First-principles data

rMS-RPBEl predicts that O substituting for N in CrWCN (P3m1) (1 in 9) (remark: doubtful: the cells may be in different spin or electronic states, so their differences needn't come from the stated change) has a density of states within about 0.4 eV of the Fermi level of 0.354 states/eV per atom and a net spin moment of the cell of 7.001 μB.
r²SCAN predicts that Cd_{Au} in A15 Ti3Au (1 of 16 replaced) has a density of states within about 0.4 eV of the Fermi level of 0.977 states/eV per atom.